Calculated properties

NaAc2USe6 (R3) by r2SCAN+rVV10 => V/N 31.0 Å3/atom
GaTeCl (Pnnm) by r2SCAN+rVV10 => single-crystal elastic constant C11 47.1 GPa, single-crystal elastic constant C12 8.9 GPa, single-crystal elastic constant C13 20.4 GPa, single-crystal elastic constant C22 28.0 GPa, single-crystal elastic constant C23 7.1 GPa, single-crystal elastic constant C33 71.6 GPa
LaNiSi (P63/mmc) by r2SCAN => 400–700 nm absorption cross section per volume of a sphere in water in the small-particle limit 24 μm²/μm³, 700–1350 nm absorption cross section per volume of a sphere in water in the small-particle limit 5.8 μm²/μm³
Sn2PSe (R-3m) by r2SCAN => average partial charge on tin by Bader partitioning 0.91 e, average partial charge on phosphorus by Bader partitioning -0.98 e, average partial charge on selenium by Bader partitioning -0.84 e
CuAgAu (P21/m) by r2SCAN => n(Cu 3d) per atom summed over filled states 9.8, copper 3d band centre (filled states only, Fermi level at zero) -2.52 eV, n(Ag 4d) per atom summed over filled states 9.9, silver 4d band centre (filled states only, Fermi level at zero) -4.78 eV, n(Au 5d) per atom summed over filled states 9.8, gold 5d band centre (filled states only, Fermi level at zero) -4.67 eV
NaTl2IrCl6 (Fm-3m) by HSE06 => computed electronic band gap 3.11 eV
HfTi2P (Cmcm) by r2SCAN => CIELAB lightness L* 75, a* value 4, yellowness (b*) 1, C* (CIELAB color) 4
Y3Co4Ga2 (C2/m) by r2SCAN (remark: metallic, and in good metals electrons carry most of the heat) => B/G ratio 2.80, longitudinal speed of sound 4.58 km/s, S-wave velocity VS 2.25 km/s, vm 2.53 km/s, characteristic Debye temperature Θ 286 K, minimum phonon thermal conductivity 0.73 W m⁻¹ K⁻¹